Calculated properties

RuRhAl2 [P4/mmm], neutral Rh vacancy, 32-atom cell, from the pure elements by r²SCAN (remark: doubtful: it includes the strain energy of another functional's geometry) -> formation energy 2.70 eV
Al2NP [R3m], Li_i×, under +0.75% of biaxial strain in the (0001) plane (on the ordered crystal's own axes), 28-atom cell, from the pure elements by r²SCAN (remark: doubtful: it includes the strain energy of another functional's geometry) -> formation energy 0.04 eV
TaNbO5 [Pm], neutral O vacancy (site 4 of 5), 28-atom cell, from the pure elements by WC (remark: doubtful: it includes the strain energy of another functional's geometry) -> formation energy 5.92 eV
Mg4GeSiO8 [Ima2], neutral O vacancy (site 5 of 6), 28-atom cell, from the pure elements by MACE-MPA-0 (machine-learned potential) -> formation energy 6.89 eV